[Boltzmann equation in PBEsol] chalcopyrite AgGaS₂ [I-42d], temperature: 300: mean lattice thermal conductivity at 300 K by the Boltzmann equation in PBEsol = 1.37 W/(m K), lattice thermal conductivity in its worst direction at 300 K by the Boltzmann equation in PBEsol = 1.26 W/(m K), ratio of the best direction's lattice thermal conductivity to the worst's at 300 K by the Boltzmann equation in PBEsol = 1.13, mean width of the phonons, as a share of their frequency, at 300 K by the Boltzmann equation in PBEsol = 2.64 %, share of the lattice thermal conductivity that is tunnelling between modes at 300 K by the Boltzmann equation in PBEsol = 8.28 % [observed: thermal conductivity = 1.4 W/(m K) (chalcopyrite)]
[Boltzmann equation in PBEsol] Ag2InAlSe4 [I-4], temperature: 300: mean lattice thermal conductivity at 300 K by the Boltzmann equation in PBEsol = 0.88 W/(m K), lattice thermal conductivity in its worst direction at 300 K by the Boltzmann equation in PBEsol = 0.81 W/(m K), ratio of the best direction's lattice thermal conductivity to the worst's at 300 K by the Boltzmann equation in PBEsol = 1.13, mean width of the phonons, as a share of their frequency, at 300 K by the Boltzmann equation in PBEsol = 5.25 %, share of the lattice thermal conductivity that is tunnelling between modes at 300 K by the Boltzmann equation in PBEsol = 11.44 %
[Boltzmann equation in PBEsol] huntite-type YGa₃(BO₃)₄, temperature: 300, grain: 20: mean lattice thermal conductivity at 300 K by the Boltzmann equation in PBEsol = 3.60 W/(m K), lattice thermal conductivity in its worst direction at 300 K by the Boltzmann equation in PBEsol = 3.19 W/(m K), ratio of the best direction's lattice thermal conductivity to the worst's at 300 K by the Boltzmann equation in PBEsol = 1.38, mean width of the phonons, as a share of their frequency, at 300 K by the Boltzmann equation in PBEsol = 2.55 %, share of the lattice thermal conductivity that is tunnelling between modes at 300 K by the Boltzmann equation in PBEsol = 16.81 %, mean lattice thermal conductivity in grains of 20 nm at 300 K by the Boltzmann equation in PBEsol = 2.56 W/(m K)
[Boltzmann equation in PBEsol] AgMg2InSe4 [Pmn21], temperature: 300: mean lattice thermal conductivity at 300 K by the Boltzmann equation in PBEsol = 1.69 W/(m K), lattice thermal conductivity in its worst direction at 300 K by the Boltzmann equation in PBEsol = 1.48 W/(m K), ratio of the best direction's lattice thermal conductivity to the worst's at 300 K by the Boltzmann equation in PBEsol = 1.24, mean width of the phonons, as a share of their frequency, at 300 K by the Boltzmann equation in PBEsol = 2.29 %, share of the lattice thermal conductivity that is tunnelling between modes at 300 K by the Boltzmann equation in PBEsol = 6.27 %
[Boltzmann equation in PBEsol] ilmenite-type ZnSnO3 [R-3], temperature: 300: mean lattice thermal conductivity at 300 K by the Boltzmann equation in PBEsol = 6.16 W/(m K), lattice thermal conductivity in its worst direction at 300 K by the Boltzmann equation in PBEsol = 5.28 W/(m K), ratio of the best direction's lattice thermal conductivity to the worst's at 300 K by the Boltzmann equation in PBEsol = 1.25, mean width of the phonons, as a share of their frequency, at 300 K by the Boltzmann equation in PBEsol = 2.52 %, share of the lattice thermal conductivity that is tunnelling between modes at 300 K by the Boltzmann equation in PBEsol = 5.41 %
[Boltzmann equation in PBEsol] ordered Mg₀.₅Zn₀.₅Te [P-4m2], temperature: 300: mean lattice thermal conductivity at 300 K by the Boltzmann equation in PBEsol = 9.66 W/(m K), lattice thermal conductivity in its worst direction at 300 K by the Boltzmann equation in PBEsol = 8.30 W/(m K), ratio of the best direction's lattice thermal conductivity to the worst's at 300 K by the Boltzmann equation in PBEsol = 1.25, mean width of the phonons, as a share of their frequency, at 300 K by the Boltzmann equation in PBEsol = 1.16 %, share of the lattice thermal conductivity that is tunnelling between modes at 300 K by the Boltzmann equation in PBEsol = 0.54 %
[Boltzmann equation in PBEsol] Ba₃Al₃N₅ [P-1], temperature: 300: mean lattice thermal conductivity at 300 K by the Boltzmann equation in PBEsol = 3.72 W/(m K), lattice thermal conductivity in its worst direction at 300 K by the Boltzmann equation in PBEsol = 3.27 W/(m K), ratio of the best direction's lattice thermal conductivity to the worst's at 300 K by the Boltzmann equation in PBEsol = 1.31, mean width of the phonons, as a share of their frequency, at 300 K by the Boltzmann equation in PBEsol = 1.50 %, share of the lattice thermal conductivity that is tunnelling between modes at 300 K by the Boltzmann equation in PBEsol = 9.00 %
[Boltzmann equation in PBEsol] HgZn₂Te₃ [Cc], temperature: 300, grain: 20: mean lattice thermal conductivity at 300 K by the Boltzmann equation in PBEsol = 2.24 W/(m K), lattice thermal conductivity in its worst direction at 300 K by the Boltzmann equation in PBEsol = 1.98 W/(m K), ratio of the best direction's lattice thermal conductivity to the worst's at 300 K by the Boltzmann equation in PBEsol = 1.22, mean width of the phonons, as a share of their frequency, at 300 K by the Boltzmann equation in PBEsol = 2.08 %, share of the lattice thermal conductivity that is tunnelling between modes at 300 K by the Boltzmann equation in PBEsol = 4.24 %, mean lattice thermal conductivity in grains of 20 nm at 300 K by the Boltzmann equation in PBEsol = 0.699 W/(m K)
[Boltzmann equation in PBEsol] Cd₃BeO₄ [I-42m], temperature: 300: mean lattice thermal conductivity at 300 K by the Boltzmann equation in PBEsol = 6.19 W/(m K), lattice thermal conductivity in its worst direction at 300 K by the Boltzmann equation in PBEsol = 5.02 W/(m K), ratio of the best direction's lattice thermal conductivity to the worst's at 300 K by the Boltzmann equation in PBEsol = 1.35, mean width of the phonons, as a share of their frequency, at 300 K by the Boltzmann equation in PBEsol = 1.81 %, share of the lattice thermal conductivity that is tunnelling between modes at 300 K by the Boltzmann equation in PBEsol = 2.77 %
[Boltzmann equation in PBEsol] InS [Pnnm], temperature: 300 (remark: relaxed again to an a axis 7% shorter than its try's): mean lattice thermal conductivity at 300 K by the Boltzmann equation in PBEsol = 4.13 W/(m K), lattice thermal conductivity in its worst direction at 300 K by the Boltzmann equation in PBEsol = 2.37 W/(m K), ratio of the best direction's lattice thermal conductivity to the worst's at 300 K by the Boltzmann equation in PBEsol = 2.48, mean width of the phonons, as a share of their frequency, at 300 K by the Boltzmann equation in PBEsol = 2.27 %, share of the lattice thermal conductivity that is tunnelling between modes at 300 K by the Boltzmann equation in PBEsol = 2.52 %
[Boltzmann equation in PBEsol] α-BiTaO₄, temperature: 300: mean lattice thermal conductivity at 300 K by the Boltzmann equation in PBEsol = 3.03 W/(m K), lattice thermal conductivity in its worst direction at 300 K by the Boltzmann equation in PBEsol = 2.65 W/(m K), ratio of the best direction's lattice thermal conductivity to the worst's at 300 K by the Boltzmann equation in PBEsol = 1.40, mean width of the phonons, as a share of their frequency, at 300 K by the Boltzmann equation in PBEsol = 3.06 %, share of the lattice thermal conductivity that is tunnelling between modes at 300 K by the Boltzmann equation in PBEsol = 18.74 %